1. amorphous InGaZnO4 quenched at 3 K/ps, Ga atom (bonded to 4 O; 3.89 Å from the defect) at an O vacancy (charge 0; the missing O was bonded to 3 In; nearest metals In at 1.9 Å, In at 2.0 Å, In at 2.1 Å, Zn at 2.9 Å and Ga at 3.4 Å): r²SCAN (remark: not checked against measurements; a learned potential made the glass; with the core hole its sign may differ) initial-state chemical shift of the Ga 1s binding energy from its mean in the defect-free film 0.48 eV, initial-state Ga 1s core-level binding energy shift relative to the same atom in the defect-free structure -0.09 eV